amorphous SiO2 with 4.1 Si-CH3 per nm², etch step (*O)2Si(CH3)2 + HF(g) + H2O(g) → (*O)SiF(CH3)2 + *OH + H2O(g) (HF breaking the Si-O back bond, with H2O as the proton's relay), at the Si that starts bonded to O at 1.64, O at 1.65, C at 1.84 and C at 1.85 Å, whose 1.65 Å bond breaks, 1.45 nm² cell by RPBE//r²SCAN+rVV10 (remark: not checked against measurements; a lower adsorbed state, with the proton already passed, may exist; one patch of a glass that a learned potential made; one site of one small amorphous model) => co-adsorption energy of the two reactant molecules (negative if bound) -0.43 eV